Within DFT-PBEsol, tetragonal intermetallic FeIr2Zn (No. 123) (remark: not the ground state) is found to have a bulk modulus of 246 GPa.
tetragonal CuAsN2 (No. 122) was studied in vdW-DF2, where its bulk modulus equals 112 GPa.
Within rVV10, triclinic BiSb3P4S4 (No. 1) is found to have a bulk modulus of 21 GPa.
Within MACE-MPA-0 (machine-learned potential), rhombohedral NaCdBr3 (sodium cadmium bromide) (No. 148) is found to have a bulk modulus of 20 GPa.
tetragonal Ti2Zr2O (titanium zirconium oxide) (No. 123) (in the unit cell of Hf2Zr2O) was studied in DFT-PBEsol, where its bulk modulus equals 95 GPa.
triclinic FeWCl7 (iron tungsten chloride) (No. 1) was studied in PET-OMat-S+D3(BJ) (machine-learned potential), where its bulk modulus equals 14 GPa.
Within PET-OMat-S (machine-learned potential), Cd3ZnSeTe3 (P3m1) is found to have a bulk modulus of 38 GPa.
monoclinic intermetallic FeNi4Cu2 (No. 12) was studied in PET-OMat-S (machine-learned potential), where its bulk modulus equals 170 GPa.
Within DFT-PBEsol, PbFCl-type ZrOS is found to have a bulk modulus of 183 GPa.
Within EAM (force field), awaruite (FeNi3) is found to have a bulk modulus of 159 GPa.
Within MACE-MPA-0 (machine-learned potential), orthorhombic SrMn3O4 (strontium manganese oxide) (No. 65) is found to have a bulk modulus of 73 GPa.
Within PET-MAD-S 1.6 (machine-learned potential), TlPbI3 (Pnma) is found to have a bulk modulus of 16 GPa.